Simulation summary

At the r2SCAN with semicore states level, a Ga atom (bonded to 5 O at 1.85 to 2.15 Å) in low-density a-InGaZnO$_4$ model with ρ = 4.75 g·cm⁻³ (defect-free, quenched sample 8) (remark: such values missed their lab check; a learned potential made the glass) shows a C_Q(⁷¹Ga) of -26.5 MHz.